Within HSE06 on r2SCAN geometries, an O atom (of a hydroxyl; neighbours Zn at 2.15 Å (which has 5 O), In at 2.21 Å (6 O), In at 2.31 Å (5 O); H at 0.967 Å; 0.97 Å from the defect) at interstitial H (charge -1; as a hydroxyl; nearest metals Zn at 2.6 Å, In at 2.7 Å, In at 2.7 Å, Ga at 3.0 Å and Ga at 3.3 Å) in a-InGaZnO4 (low density, 5.24 g/cc) (remark: such values missed their lab check; a learned potential made the glass; metals trap two of the electrons, and in HSE06 such forms are almost never as stable as charge +1; includes a lasting rearrangement of the glass) is found to have a quadrupole coupling C_Q of ¹⁷O of -6.55 MHz and a field-gradient asymmetry η of 0.20.